Calculated properties

formula	space group	system	method	lowest optical phonon at the zone centre (negative if imaginary) [cm⁻¹]
TiMoS3Se	P3m1	under uniaxial strain of +0.75% in the [11-20] direction	rVV10	26.26
potassium cobalt sulfide (KCoS2)	R3m	-	PET-OMat-S (machine-learned potential)	106.6
Co2NiCu3Sn6 intermetallic	R-3	pressure: 4 GPa	DFT (r2SCAN)	82.93
TiCu2Al intermetallic	Fm-3m	(110) in-plane biaxial strain of +2%	PET-OMAD-S (machine-learned potential)	113.3
BeCuAgGeS4	I-4	-	PET-MAD-S 1.6 (machine-learned potential)	68.81
La3As2Sb	P-3m1	-	HSEsol	79.35
In5GaAsPSb4	Cm	under uniaxial strain of +0.5% in the [100] direction	PET-MAD-S 1.6 (machine-learned potential)	37.24
Ga7NP3As3	R3m	-	PET-OMat-S (machine-learned potential)	37.13
Cu3Au-type PtCu3	-	(001) in-plane biaxial strain of +1.2%	SevenNet-0 (machine-learned potential)	105.0
titanium oxide (Ti4O)	Pm-3m	-	DFT (PBEsol)	207.4
cesium sodium sulfide (Cs3NaS)	Pm-3m	constrained to the Cs3NaSe lattice	DFT (PBEsol)	26.05
LaHS2	P21/m	-	PET-MAD-S 1.6 (machine-learned potential)	70.98